Calculated properties

AlCl3/α-cristobalite SiO2(101) with 4.9 Si–H nm⁻², coverage 0.61 per nm², intact by ωB97M-V//r2SCAN+rVV10 (remark: not checked against measurements; counts from the monomer, though the vapour can be largely dimers) → adsorption energy, negative when adsorption is favourable -1.03 eV
ZrCl4 over chlorinated rutile TiO2(110) bearing Cl at 2.6 nm⁻² in terminal and 2.6 nm⁻² in bridging sites, coverage 0.87 per nm², intact by RPBE-D3//r2SCAN+rVV10 (remark: not checked against measurements; depends on the slab's thickness) → adsorption energy, negative when adsorption is favourable -0.70 eV
N2H4 on the (110) surface of molybdenum precovered with 7.1 fluorine atoms per nm², 1.12 nm² cell by r2SCAN+rVV10//rev-vdW-DF2 (remark: the same calculation in rev-vdW-DF2 missed its lab check on clean surfaces; the layer rearranges into a higher form than its reference, and a lower one may exist) → surface binding energy of the adsorbate, Eb (negative if bound) -2.07 eV, adsorption energy penalty vs. the clean surface (positive = weaker binding) -0.19 eV
NH3 adsorbed on bare AlN(10-10), coverage 1.08 per nm², intact by RPBE-D3//r2SCAN+rVV10 (remark: not checked against measurements) → adsorption energy, negative when adsorption is favourable -1.73 eV